According to DFT (r2SCAN), oxygen vacancy in amorphous In–Zn–O (In:Zn = 1:1) (electron chemical potential at the CBM, ½O2 as the reservoir) (remark: a learned potential made the glass; not checked against measurements) has a sample-to-sample standard deviation of E_form at the most favourable site, charge state +2 of 0.19 eV.